DFT results

compound & symmetry & system & functional & remark & result \\
\hline
polar orthorhombic (Pca21) ZrO2 with Ce on 12.5% of the cation sites, with the dopants clustered on neighbouring sites & - & stress-free, Zr28Ce4O64 cell, single domain, axis 1 the long one and 3 along the polarization as counted from fluorite & r²SCAN & not checked against measurements & e$_{33}$ -1.57 C m⁻²; e$_{31}$ -1.77 C m⁻²; e$_{32}$ -1.83 C m⁻²; e$_{15}$ -0.22 C m⁻²; e$_{24}$ 0.72 C m⁻² \\
GaAs & F-43m & in biaxial tension in (111), equal strains in the plane, free along its normal & r²SCAN & - & ε$_{zz}$ at ε$_{xx}$ = ε$_{yy}$ = 0.8% -0.3 %; ε$_{zz}$ at ε$_{xx}$ = ε$_{yy}$ = 2% -0.8 %; ε$_{zz}$ at ε$_{xx}$ = ε$_{yy}$ = 4% -1.5 %; ε$_{zz}$ at ε$_{xx}$ = ε$_{yy}$ = 6% -2.2 %; ε$_{zz}$ at ε$_{xx}$ = ε$_{yy}$ = 8% -2.9 %; ε$_{zz}$ at ε$_{xx}$ = ε$_{yy}$ = 10% -3.5 % \\